Simulation summary

Calculations on CaMgZn2Sn2Se8 (C2) with DFT (PBEsol) yield a mean interatomic distance between magnesium and its 4 nearest neighbouring atoms of 2.613 Å and a mean interatomic distance between calcium and its 4 nearest neighbouring atoms of 2.813 Å.